formula & space group & system & functional & remark & result \\
\hline
TiN(001)/amorphous Ta$_{2}$O$_{5}$/TiN(001) with an excess of 5.2 O atoms nm⁻² & - & N atom (bonded to 6 Ti at 2.08 to 2.30 Å; 2.9 Å from the defect's centre; 2.1 Å into the electrode from the electrode's outer plane) at an N vacancy (in the electrode's outer plane) in a stack & LAK ΔSCF on r²SCAN geometries & atoms' shifts narrowly missed their lab check; one small model of the interface & N 1s BE (vs. E$_{F}$, calibrated to one measured line) 397.02 eV; N 1s core-electron binding energy (CEBE) minus its mean inside the electrode without the defect -0.19 eV \\
rearranged form of amorphous HfO2 with F, then modified (O replaced by 2 F: 3.3 per nm²) & - & recoil ejection of HfF5 from the surface, kick along the outward normal to the group HfF5 as a whole with ligands that it shared with its neighbours, which has 1 Hf-O, 1 Hf-F and 4 F-Hf bonds to the surface and whose Hf lies 2.21 Å below the highest atom, 1.19 nm² cell at 0 K & DFT (r2SCAN) & a learned potential made the glass; on a coarse k-mesh that may miss the band edges & computed pre-recoil slab bandgap 4.48 eV \\
In$_{2}$O$_{3}$ in the amorphous state & - & H atom (neighbours In at 1.89 Å (which has 5 O), In at 1.98 Å (5 O); nearest O at 2.74 and 2.77 Å) at an O vacancy holding one H (charge +1; as H on metal; the missing O was bonded to 4 In; nearest metals In at 2.3 Å, In at 2.4 Å, In at 2.5 Å, In at 2.6 Å and In at 3.5 Å) & DFT (r2SCAN) & such values missed their lab check, which had only other elements; a learned potential made the glass & ²H quadrupole coupling constant C_Q 0.060 MHz; EFG tensor asymmetry 0.07 \\
chlorinated rutile TiO2(110), with 2.6 terminal Cl and 2.6 bridging Cl per nm² & - & etch step *TiCl2 + HF(g) → *TiCl2-F + H (on 1 O), where F is shared with Ti (HF splitting its H-F bond), at a site where one Ti atom starts bonded to O at 1.83, O at 1.84, O at 1.96, O at 2.01, Cl at 2.47, Cl at 2.50 Å, 1.15 nm² cell & RPBE//r²SCAN+rVV10 & not checked against measurements; a higher saddle may lie on the way; includes the strain of a crowded layer; sensitive to the slab's thickness; the saddle covers only a later part of the step & energy barrier from the adsorbed state 1.11 eV; apparent activation barrier relative to the separated reactants 0.88 eV \\
amorphous In-Zn oxide (In:Zn = 1:2) & - & Zn atom (neighbours O at 1.94, 1.98 and 1.99 Å; H at 1.67 Å; nearest metal Zn at 2.98 Å; 1.67 Å from the defect) at an O vacancy holding one H (charge -1; as H on metal; the missing O was bonded to 3 In and 1 Zn; nearest metals In at 2.2 Å, In at 2.2 Å, Zn at 2.3 Å, In at 2.3 Å and In at 3.1 Å) & DFT (r2SCAN) & not checked against measurements; a learned potential made the glass; it may ionize in a larger cell; metals trap two of the electrons, and in HSE06 such forms are almost never as stable as charge +1; without the cell's charged background, about 0.2 eV higher per unit of positive charge; with the core hole its sign may differ & initial-state contribution to the Zn 1s binding energy shift from the average over Zn atoms in the defect-free film 0.33 eV; initial-state Zn 1s core-level binding energy shift relative to the same atom in the defect-free structure 0.62 eV \\
alpha-alumina & - & $\mathrm{Mn_{Al}}$ center, total magnetization (μB): 4 for q = 0, 5 for q = -1 & DFT (r2SCAN) & such barriers missed their lab check, and real ones can be far lower & classical thermal barrier for electron capture from the 1D configuration-coordinate model, starting charge state 0 0.78 eV; Marcus barrier for conduction-band electron capture by the 0 charge state 0.79 eV; Marcus activation energy for hole capture by the defect in charge state -1 0.58 eV \\
amorphous Ga-Zn oxide (Ga:Zn = 1:2) & - & O atom (neighbours Ga at 1.85 Å (which has 4 O), Ga at 1.92 Å (4 O), Zn at 1.96 Å (4 O); 2.76 Å from the defect) at an O vacancy (charge 0; the missing O was bonded to 2 Ga and 1 Zn; nearest metals Zn at 1.5 Å, Ga at 1.9 Å, Ga at 2.4 Å, Zn at 3.2 Å and Zn at 3.4 Å) & HSE06 ΔSCF on r²SCAN geometries & not checked against measurements; a learned potential made the glass & O 1s chemical shift in binding energy, referenced to the average of all O sites in the defect-free film 0.49 eV \\
sublimation 1/2 Cd2(C7H14NS2)4(s) → CdC14H28N2S4(g) (C7H14NS2 has SMILES CC(C)N(C(=S)[S-])C(C)C) & - & molecular crystal, space group P21/c, Z = 2 in the primitive cell & rev-vdW-DF2 & this method missed its lab check on differences between like compounds; probably too high, as the crystal has no thermal expansion or disorder & entropy of sublimation at 298 K and 1 bar 268 J/(mol K) \\
diamond cubic silicon & - & $\mathrm{Mn_{i}}$–$\mathrm{Au_{Si}}$ pair, charge -1, spin 5/2, about C3v symmetry, nucleus: Si with 4 Si at 2.36 to 2.44 Å and 1 Mn at 2.73 Å, 2.73 Å from the atom with the most spin, mean of 3 alike & hybrid DFT (HSE06) & sensitive to the k-mesh; the isotropic part lacks core polarization & isotropic part of the ²⁹Si hyperfine tensor -2.91 MHz; ²⁹Si dipolar hyperfine coupling T (A∥ = a$_{iso}$ + 2T) -1.03 MHz \\
β-Si3N4 & P63/m & Nb on Si's site, charge 0, spin 1/2, about Cs symmetry & PBEsol on HSE06 geometries & - & net unpaired spin on all nitrogen atoms combined 0.23 electrons; net unpaired spin on all niobium atoms combined 0.64 electrons; net unpaired spin on all silicon atoms combined 0.12 electrons \\
activated complex through which ReF$_{6}$ and BCl$_{3}$ exchange ligands in the gas phase to form ReClF$_{5}$ and BCl$_{2}$F & - & multiplicity 2, step 2 of 2 & ωB97X-D3(BJ) & - & B–F distance (bond formed in the reaction) 1.43 angstrom; bond order (Mayer) of the B–F bond formed on going from reactants to products 0.84 \\
zincite (zinc oxide) & - & $\mathrm{Mg_{Zn}}$–$\mathrm{Li_{Zn}}$ pair, charge 0, spin 1/2, about Cs symmetry, nucleus: O with 1 Li at 1.89 Å, 1 Mg at 1.93 Å and 2 Zn at 1.94 Å, 3.36 Å from the atom with the most spin & r²SCAN on HSE06 geometries & - & ¹⁷O quadrupolar coupling constant C$_{Q}$ 2.99 MHz; Voronoi spin population of the atom 0.016 electrons \\
GeSe in the amorphous state & - & reaction Ge-Ge + HF → Ge-F + H-Ge of one molecule with one Ge-Ge bond, for one 2.53 Å bond taken as typical, between an attacked Ge with 2 Se and 2 Ge nearest neighbours and a leaving Ge with 2 Se and 2 Ge at 95°, 108° and 139° to the bond & r²SCAN+rVV10 & a learned potential made the glass; other bonds change too & ZPE correction to the reaction energy (from the gas-phase molecule and pristine glass) -0.03 eV \\
m-zirconia & - & $\mathrm{Y_{Zr}}$–$\mathrm{Si_{Zr}}$ pair, charge 0, spin 1/2, about C1 symmetry, nucleus: Zr with 7 O at 2.05 to 2.31 Å, 2.12 Å from the atom with the most spin & r²SCAN on HSE06 geometries & a lower, rearranged state exists & ⁹¹Zr quadrupole coupling constant C$_{Q}$ -28.5 MHz; Voronoi spin population of the atom -0.014 electrons \\
amorphous In-Ga-O with In:Ga = 1:1 & - & O atom (bonded to 1 In and 2 Ga at 1.82 to 2.09 Å), defect-free, melt-quenched sample 6 & DFT (r2SCAN) & such values missed their lab check; a learned potential made the glass & ¹⁷O quadrupole coupling constant (C_Q) 5.08 MHz; EFG tensor asymmetry 0.23 \\
amorphous InGaZnO$_{4}$ slab bearing 6.9 OH per square nanometer of surface & - & band of the symmetric C-H stretch of CH3 bonded to Si (2 modes per cell) at the reacting site before the step O-H* + O-SiMe2(NMe2)* → (O)2SiMe2* + HNMe2 (earlier: SiMe2(NMe2)2 binds at O-H and loses NMe2 as HNMe2), 1.2 nm² supercell & DFT (PBEsol) & not checked against measurements; one small patch, and a learned potential made the glass & IR intensity per cell with the field normal to the surface 2.4 km/mol \\